Calculated properties

| compound | case | method | remark | result |
|---|---|---|---|---|
| gas-phase reaction RuCl3 + SiH4 → RuHCl2 + SiH3Cl | - | ωB97M(2)//PBE0-D3(BJ) | not checked against measurements | enthalpy of reaction at 298 K -59.7 kJ/mol |
| H2O on 1 ML Cl-capped Ge(111) (one Cl atop each top Ge) | molecular adsorbate, areal density 0.80 nm⁻² | rev-vdW-DF2//r²SCAN+rVV10 | not checked against measurements | energy of adsorption, negative when adsorption is favorable -0.12 eV |
| low-density amorphous InGaZnO4 (4.75 g/cm³) | O atom (neighbours Zn at 1.82 Å (which has 3 O), Ga at 1.84 Å (4 O), Zn at 1.94 Å (4 O); 2.92 Å from the defect) at an O vacancy holding one H (charge -1; as H on metal; the missing O was bonded to 1 Ga and 2 Zn; nearest metals Ga at 1.8 Å, Zn at 2.3 Å, Zn at 2.7 Å, In at 3.1 Å and Ga at 3.8 Å) | DFT-r2SCAN | such values missed their lab check; a learned potential made the glass; metals trap two of the electrons, and in HSE06 such forms are almost never as stable as charge +1 | ¹⁷O QCC (C_Q) 4.51 MHz; electric field gradient asymmetry parameter 0.48 |
| Ru4 on θ-TaN(0001) terminated by a full NH layer in place of the next N | unreacted with the surface | RPBE | the same calculation in r2SCAN+rVV10 missed its lab check; a lower flat form between the capping groups may have been missed; rests on an intact structure that is metastable against reacting with the surface; an idealized termination | energy of the heaped or upright form less the flat-lying form -1.16 eV |
| yttrium-doped tetragonal Hf0.5Zr0.5O2 (space group P42/nmc) with Y on 6.25% of its cation sites and compensating vacancies on 1.56% of its O sites | -1% biaxial strain relative to the polar phase's (001) plane, lowest-energy orientation for this phase, one Hf15Zr15Y2O63 SQS cell | DFT-r2SCAN | the same calculation in r2SCAN+rVV10 missed its lab check | direction-averaged clamped-strain static permittivity 57.6; static ε^S33 in the film frame, with the fourfold axis in the film plane 82.0; ε_min^S (static, smallest principal value) 20.1; intermediate principal static dielectric constant (strain-clamped) 59.5; highest principal static relative permittivity at constant strain 93.1 |
| gas-phase dissociation SiH2Me2 → SiH2Me + CH3 | - | PBE0-D3(BJ)//ωB97X-D3(BJ) | not checked against measurements | D_0 3.69 eV |
| the reaction Mo(NH2)F6* → Mo(NH)F6* + H* on Mo/N-terminated β-Mo2N(001) | - | rev-vdW-DF2 | this method puts whole depositions too far uphill | reaction energy for separately adsorbed reactants and products 0.32 eV |
| bare monoclinic HfO2(-111) | Cl atom (in Cl4Si2; bonded to Si, and to Hf of the surface; one of 2 alike) of reacted Si2Cl6 (split into Cl4Si2 (on Hf and O) and 2 × Cl (on Hf)), coverage 0.76 per nm² | r²SCAN ΔSCF on r²SCAN+rVV10 geometries | its lab check passed, but had no case like this; other products may be lower | Cl 2p3/2 BE (vs. E_vac of the adsorbate-free surface, one-point calibration to experiment) 205.78 eV |
| Cl in place of one Ni atom 0.5 Å below the Ni/Si-terminated NiSi(111) surface | axes b < a < c, Cl relaxes off the site | rev-vdW-DF2 | this method missed its lab check on pure metals; metastable, as the impurity lies lower away from the site; reference state: metastable, as a structure with a displaced host atom lies over 1 eV lower | solute segregation energy (zero at the corresponding site 4.0 Å deep, negative where this site is more stable) -4.29 eV |
| a-TiO2 slab with 4.1 surface OH per nm² | reaction MoCl5 → MoCl4* + Cl* at a full inhibitor layer of bis(dimethylamino)dimethylsilane (bound by SiMe2(NMe2)2 + H* → SiC4H12N* + C2H7N; 2.0 per nm²), less one molecule per cell,, A = 1.46 nm² per cell | optB88-vdW//r²SCAN+rVV10 | not checked against measurements; from a constrained structure, not a true saddle; one patch of a glass that a learned potential made | transition-state energy referenced to the reactants at infinite separation -1.20 eV; transition-state energy relative to the adsorbed state 0.35 eV; change in transition-state energy due to the inhibitor (inhibited − uninhibited, most favorable site on each) 0.09 eV |
| clean Mo(110) surface after uptake of 14.3 N atoms/nm² | reaction 1/2 N2(g) → N(surface), surface area of 0.84 nm² per cell | RPBE//r²SCAN+rVV10 | r2SCAN+rVV10 missed its lab check; a rebuilt layer, which a real surface needn't reach | coverage-averaged reaction energy, 0 → this coverage -0.88 eV; mean reaction energy between 10.7 nm⁻² and this coverage -0.44 eV |
| (111) face of TiN with a full O adlayer, one-third H-capped, occupying the positions of the missing next N layer | surface O atom (bonded to 3 Ti; accepting an H bond from F; 0.1 Å below the adsorbate-free surface's top heavy atom) beside reacted ClF3 (split into Cl (on Ti), 2 × F (on Ti) and HF (with H from the slab, with no bond to the surface)), 1.08 nm⁻² coverage | r²SCAN ΔSCF on r²SCAN+rVV10 geometries | its lab check passed, but had no case like this; an idealized termination; other products may be lower | O 1s core-level binding energy relative to EF (calibrated against one experimental peak) 530.20 eV |